Calculated properties

Formula & Symmetry & System & Functional & Remark & Highest phonon wavenumber at q = 0 (without LO–TO splitting) [cm-1] \\
\hline
Al2 O6 Sn1 Sr1 & P4/mmm & - & rigid-ion Morse (force field) & without LO-TO splitting & 849 \\
CsAuHgO2 & Cmme & - & MACE-MPA-0 (machine-learned potential) & without LO-TO splitting & 435 \\
K2 O1 & - & 2D form, fixed Tl$_{2}$O cell & WC & without LO-TO splitting & 408 \\
Cr2 La1 Si2 & I4/mmm & - & MACE-MPA-0 (machine-learned potential) & not the ground state; doubtful: it relaxed to a cell whose proportions differ from the given one's by over 8%; without LO-TO splitting & 305 \\
I3 Y1 & P6$_{3}$/m & - & PBEsol+U & without LO-TO splitting & 176 \\
Ca1 O6 Se1 Sn1 & P312 & - & SevenNet-l3i5 (machine-learned potential) & without LO-TO splitting & 643 \\
CoPtFe5 & R3m & - & MACE-MPA-0 (machine-learned potential) & without LO-TO splitting & 201 \\
As3 Ga5 N1 Sb1 & R3m & - & PET-OMat-S (machine-learned potential) & without LO-TO splitting & 546 \\
Al1 As3 In2 & Imm2 & - & AM05 & without LO-TO splitting & 343 \\
Cu1 Mg1 Zr1 & P4/nmm & - & PBEsol & without LO-TO splitting & 259 \\
BeMg2Se2Te & P3m1 & - & PBEsol & without LO-TO splitting & 507 \\
C$_{3}$H$_{12}$GaN & R3m & under 6 GPa & r2SCAN+D3(BJ) & without LO-TO splitting & 3162 \\
Ag3 Cl1 I2 & Imm2 & - & PBEsol & without LO-TO splitting & 183 \\
Ag2 Ni1 & P-3m1 & - & PET-OMat-S (machine-learned potential) & without LO-TO splitting & 214 \\
Ag1 Mn2 Ta3 & P4/mmm & - & PBEsol & without LO-TO splitting & 294 \\
C$_{6}$H$_{16}$ClIN$_{2}$Zn & C2/c & - & SevenNet-l3i5+D3(BJ) (machine-learned potential) & without LO-TO splitting & 3084 \\
In1 Mn1 Rh2 & P4/mmm & (001) plane strained biaxially by -1% & PBEsol & without LO-TO splitting & 253 \\
Sb2 Ta3 & R-3m & - & PBEsol & without LO-TO splitting & 212 \\
C$_{4}$H$_{12}$I$_{4}$N$_{2}$ & P-1 & under 8 GPa & PBEsol & without LO-TO splitting & 3057 \\
O6 Sn2 Ta1 Zr1 & R3m & - & MACE-MPA-0 (machine-learned potential) & without LO-TO splitting & 632 \\
BaLuTe2F & P4/mmm & - & WC & without LO-TO splitting & 370 \\
Al4 Mn2 Sc1 & I4/mmm & - & MACE-MPA-0 (machine-learned potential) & without LO-TO splitting & 348 \\
Au3 K1 S2 & R-3m & - & MACE-MPA-0 (machine-learned potential) & without LO-TO splitting & 197 \\
As1 Au3 H3 La3 Sb2 & R3 & - & PBEsol & without LO-TO splitting & 1281 \\
Mo2 Nb1 S8 V1 & P2/m & - & PET-OMAD-S (machine-learned potential) & without LO-TO splitting & 432 \\
F5 Ge1 K2 Na1 O1 & I4mm & - & SevenNet-l3i5 (machine-learned potential) & without LO-TO splitting & 806 \\
Ru1 S3 Sr1 & Pnma & - & r²SCAN & doubtful; without LO-TO splitting & 375 \\
C1 F3 I3 Si1 & C2/m & - & rVV10 & without LO-TO splitting & 1085 \\
Al5 Ba1 Pd2 & Immm & - & PET-OMat-S (machine-learned potential) & without LO-TO splitting & 409 \\
Bi1 Ca2 La1 O6 & R-3 & - & MACE-MPA-0+D3(BJ) (machine-learned potential) & without LO-TO splitting & 619 \\
C$_{12}$H$_{14}$Ru & P2$_{1}$2$_{1}$2$_{1}$ & under 3 GPa & r2SCAN+D3(BJ) & without LO-TO splitting & 3234 \\
Cs1 I6 V1 & F-43m & - & PET-OMat-S (machine-learned potential) & without LO-TO splitting & 131 \\